Simulation summary

According to r2SCAN+rVV10, an adsorbed Pd2 cluster on the basal plane of monolayer 1T-HfS2 (energetically best arrangement flat on the substrate) has a shortest Pd-Pd distance within the cluster of 2.75 Å, a shortest distance to a surface S atom of 2.32 Å, a net Bader charge on the cluster of 0.05 e, a net Hirshfeld spin moment on the cluster of 0.0 μB and an adhesion energy against the free cluster frozen in this shape (positive if bound) of 5.49 eV.